formula	case	theory	remark	mean length of the stretching bonds [Å]
OH-terminated α-cristobalite SiO2(101) with 4.9 single Si-OH groups per nm²	band of the O-H stretch of hydrogen-bonded OH bonded to Si (the 3rd highest in wavenumber of 3 such; one mode per cell) at the reacting site after the step O-H* + Si(nPr)(OMe)3 → O-Si(nPr)(OMe)2* + MeOH, lateral cell size 1.6 nm²	rev-vdW-DF2	the product may have lower forms	0.998
Si(110) covered with hydrogen except at the reacting site	band of the Si-H stretch of SiH bonded to three Si (3 modes per cell) at the reacting site before the step SiHCl3(g) → SiHCl2* + Cl* (at two bonded surface atoms (bare Si and bare Si)), lateral cell size 1.3 nm²	rev-vdW-DF2	-	1.507